DFT results

With DFT-PBEsol, we obtain for an Ag atom occupying a Zr lattice site (Ag_Zr) in hexagonal zirconium monotelluride (ZrTe) (space group P-6m2) (substitution level 1/18) an electronic density of states near the Fermi level (within about 0.4 eV) of 0.406 states/eV per atom. With DFT-PBEsol, we obtain for a neutral Ga vacancy defect (Vac_Ga) (site 2 of 3) in monoclinic Ga3BN2As2 (space group Cm) (32-site supercell) an electronic density of states near the Fermi level (within about 0.4 eV) of 0.193 states/eV per atom.